DFT results

Task: estimate the HSE06 on r2SCAN geometries result for the nearest metal to an H on metal at an O vacancy holding one H (charge +1) in non-crystalline In–Ga–Zn oxide with [In]:[Ga]:[Zn] = 2:1:3 (remark: such values missed their lab check; a learned potential made the glass).
Answer: size of the quadrupole coupling C_Q of ⁷¹Ga (mean over 4 sites where that is Ga) 17.8 MHz, size of the quadrupole coupling C_Q of ⁷¹Ga (lowest of 4 sites where that is Ga) 10.0 MHz, size of the quadrupole coupling C_Q of ⁷¹Ga (highest of 4 sites where that is Ga) 28.6 MHz and scatter (1σ) of the size of the quadrupole coupling C_Q of ⁷¹Ga (over 4 sites where that is Ga) 8.0 MHz

Q: What does r2SCAN+rVV10 give for a wurtzite Al0.86B0.14N(0001) film sandwiched between N-terminated VN(111) electrodes under short-circuit conditions (t = 8 cation layers, cation-ordered alloy (minority species in zigzag chains), VN (B1) strained to lattice-match the film, monodomain state) (remark: not checked against measurements; an electrode reconstructed; an interface reacted)?
A: The out-of-plane zero-field polarization of the structure in the film's middle (counted from the layered hexagonal structure) is 137.8 μC/cm² and the out-of-plane strain in the film's middle (relative to the bulk at the same in-plane lattice) is 0.0 %.

Q: What does LAK on r2SCAN geometries give for BAs (F-43m) with Si replacing 1.56% of the As atoms (5.7×10²⁰ cm⁻³) (periodically repeated neutral dopants, lattice constants fixed at the undoped r2SCAN values, no SOC) (remark: the same calculation in HSE06 missed its lab check)?
A: The optical effective mass (undoped host with as many holes in rigid bands) is 0.338 m_e and the unscreened plasma energy (undoped host with as many holes in rigid bands) is 1.53 eV.

Q: What does harmonic transition-state theory on rev-vdW-DF2 give for the reaction Si(CH3)2(N(CH3)2)* → Si(CH3)(N(CH3)2)* + CH3* on W(110) (remark: this method missed its lab check on barriers)?
A: The log10 of the forward rate constant in s⁻¹ (200 °C) is 7.4, the log10 of the forward rate constant in s⁻¹ (300 °C) is 8.4, the log10 of the forward rate constant in s⁻¹ (400 °C) is 9.1 and the log10 of the backward rate constant in s⁻¹ (300 °C, per site at unit coverages) is 2.3.

Task: estimate the r2SCAN+rVV10 result for a freestanding (-111)-oriented monoclinic ZrO2 (P21/c) thin film with a thickness of 6 cation layers (In-doped in the first subsurface cation layer, 2 In on Zr sites and 1 oxygen vacancy per 44 Å², unpassivated) (remark: not checked against measurements; includes a move of the O vacancy to the surface; the k-mesh can miss a band edge).
Answer: ionisation energy (face near the dopants) 6.12 eV, ionisation energy (far face) 6.84 eV, electron affinity (face near the dopants) 2.74 eV, electron affinity (far face) 3.45 eV and calculated band gap (counting any surface states) 3.39 eV

Q: What does r2SCAN give for V at the coincidence interface of Mo(001) with TiN(001) (substituting on the most compressed Mo site, one solute atom per 0.79 nm², matched at 8:9 surface cells, rotated by 45°, TiN strained by -0.7% and -0.7%) (remark: not checked against measurements; an idealized interface, with no sites tried inside the TiN)?
A: The segregation energy from a substitutional site in bulk Mo (negative if bound) is -0.21 eV.

Task: estimate the HISS result for C on O's site with added H near the interface of amorphous Al2O3 on amorphous InGaZn4O7 (6.6 Å into the amorphous InGaZn4O7 from interface 1) (remark: one site in one model; a nearby site is lower; a lower state of another sort isn't counted; includes a wider rearrangement of the stack; an unsure charge correction; the passivant doesn't stay bonded at the defect; its depth differs with its charge; not checked against measurements).
Answer: binding energy (positive if bound) relative to a free H atom (Fermi level at the VBM of amorphous InGaZn4O7) 5.53 eV and binding energy (positive if bound) relative to a free H atom (Fermi level at mid-gap of amorphous InGaZn4O7) 3.83 eV

Task: estimate the r2SCAN result for Hf replacing Si near the interface of (100)-oriented orthorhombic Hf0.5Zr0.5O2 on amorphous SiO2 (1.0 Å deep in the a-SiO2 layer measured from interface 2, bonded to 5 O) (remark: one site in one model; shallow levels aren't counted).
Answer: stable charge with the Fermi level at the VBM of orthorhombic Hf0.5Zr0.5O2 2 e and stable charge with the Fermi level at the CBM of orthorhombic Hf0.5Zr0.5O2 0.00 e

Task: estimate the r2SCAN result for (111) cleavage with Ca replacing Rh atoms at the fracture plane in Rh (Fm-3m) (calcium sheet concentration 4.0/nm², equivalent to 1 in every 4 primitive planar cells, neutral supercell, split at an interlayer distance of 2.19 Å) (remark: this method missed its lab check; r2SCAN probably overstates the clean faces' magnetism).
Answer: change in the relaxed work of separation per Ca atom (its segregation energy from the crystal to the new surface, negative if it embrittles) -1.87 eV and relative change in the relaxed work of separation (from the pure crystal's) -26.3 %

Task: estimate the r2SCAN result for an O atom (bonded to 4 Zn; 3.19 Å from the defect) at interstitial H (charge -1; as a hydroxyl; nearest metals Zn at 2.4 Å, Zn at 2.6 Å, Zn at 2.7 Å, Zn at 2.9 Å and Zn at 3.0 Å) in non-crystalline In-Zn oxide of metal composition In:Zn = 1:5 (remark: such values missed their lab check; a learned potential made the glass; it may ionize in a larger cell; metals trap two of the electrons, and in HSE06 such forms are almost never as stable as charge +1).
Answer: quadrupole coupling C_Q of ¹⁷O 1.78 MHz and field-gradient asymmetry η 0.69

Task: estimate the HSE06 ΔSCF on r2SCAN+rVV10 geometries result for a surface N atom (bonded to 3 Al, and to Zr of the adsorbate; 0.1 Å above the adsorbate-free surface's top heavy atom) beside reacted ZrCp(NMe2)3 (split into C9H17N2Zr (on Al and N) and C2H6N (on Al)) on bare AlN(10-10) (coverage 0.59 per nm²) (remark: its lab check passed, but had no case like this; other products may be lower).
Answer: core-level N 1s binding energy (from the vacuum level of the adsorbate-free surface, calibrated to one measured line) 401.57 eV and core-level N 1s binding-energy shift (relative to the substrate's own line) 0.45 eV

Task: estimate the DD-PBE0 on r2SCAN geometries result for an Ni atom inserted into amorphous AlN (ground-state site in each structural model, averaged over models) (remark: not checked against measurements; a learned potential made the glass; charge or spin leaves the guest in some cells).
Answer: transition level above valence band (+3/+2) 0.18 eV and transition level above valence band (0/-1) 3.25 eV